At the DFT (r2SCAN) level, hexagonal barium nickel oxide (BaNi4O7) in P6_3/m, No. 176 (in the BaFe4O7 lattice) (remark: doubtful) shows an avg. NN distance rNN of 2.013 angstrom and a d_avg (Ni site to first-shell neighbours) of 1.948 angstrom.
According to DFT (r2SCAN), tetragonal Ta-Rh-Al compound Ta4RhAl in I422, No. 97 has a mean density of states in a window of roughly ±0.2 eV centred on EF of 0.924 states/eV per atom, a shear modulus (VRH average) of 42.30 GPa, a VRH Young's modulus of 118.9 GPa, a C11 of 265.8 GPa, a C12 of 193.6 GPa and a C13 of 170.2 GPa.
According to hybrid DFT (HSE06), trigonal cesium manganese iron oxide (CsMnFeO6) in P-31m, No. 162 (remark: not the ground state) has a net spin moment of 0.55 μB/atom.
According to r2SCAN+rVV10, rhombohedral Ga5N4Sb in R3m, No. 160 ((0001) in-plane biaxial strain of -0.5%) has a mean density of states in a window of roughly ±0.2 eV centred on EF of 0.124 states/eV per atom, a strain energy per atom of 0.842 meV per atom and an average of the two in-plane principal stresses (tension taken as positive) of -1.740 GPa.
According to DFT (r2SCAN), orthorhombic hafnium zirconium oxide (HfZrO4) in Cmmm, No. 65 has an elastic Debye temperature θD of 541.8 K.
According to DFT (r2SCAN), rhombohedral Nb-Ni-Al compound Nb2NiAl3 in R-3m, No. 166 has a bulk modulus K of 170 GPa.
According to hybrid DFT (HSE06), tetragonal gold silver antimonide (Au5AgSb) in P4/mmm, No. 123 ((100) in-plane biaxial strain of -4.5%) has a mean density of states in a window of roughly ±0.2 eV centred on EF of 0.283 states/eV per atom.
According to r2SCAN+D3(BJ), monoclinic copper telluride (Cu2Te) in C2/m, No. 12 has a bulk modulus K of 44 GPa.
At the DFT (PBEsol) level, Ca4Mg2As2BiSb in Cm shows a conduction-band effective mass of 0.29 m₀.
According to DFT (r2SCAN), tetragonal W-Mo-Ru compound W3Mo2Ru5 in P4/mmm, No. 123 (in the Nb3Mo2Ru5 lattice) has an avg. NN distance rNN of 2.726 angstrom and a ⟨dNN⟩ (W site, 12-fold coordination) of 2.799 angstrom.
According to mBEEF, tetragonal Rh-Al-Cu compound RhAl2Cu2 in P4/m, No. 83 (-1.5% biaxial (001) strain at constant perpendicular cell length) (remark: doubtful: it relaxed to a cell whose proportions differ from the given one's by over 8%) has a calculated band gap of 0.00 eV.
According to HSE06+D3(BJ), triclinic C3H3N3S3 in P-1, No. 2 (at 2 GPa) (remark: doubtful: the cell may not be fully relaxed; without LO-TO splitting) has a top zone-centre optical mode of 3372 cm⁻¹.
According to PET-OMat-S (machine-learned potential), LaZrP2 in R-3m has a shear modulus (VRH average) of 56.29 GPa, a VRH Young's modulus of 141.5 GPa, a C11 of 162.7 GPa, a C12 of 51.16 GPa, a C13 of 72.02 GPa and a C33 of 157.4 GPa.
According to rVV10, monoclinic C2H8CdI2N4S2 in P2_1/c, No. 14 has a directional harmonic mean hole mass ⟨1/mh*⟩⁻¹ of 1.264 m₀.
At the DFT (r2SCAN) level, tetragonal gold zirconium phosphide (AuZrP2) in P4/nmm, No. 129 (in the CuZrP2 lattice) shows a mean density of states in a window of roughly ±0.2 eV centred on EF of 0.324 states/eV per atom.
At the hybrid DFT (HSE06) level, tetragonal Ta-Ti compound TaTi in P4/nmm, No. 129 shows a mean density of states in a window of roughly ±0.2 eV centred on EF of 1.331 states/eV per atom and a mean Fermi speed of 4.522 10⁵ m/s.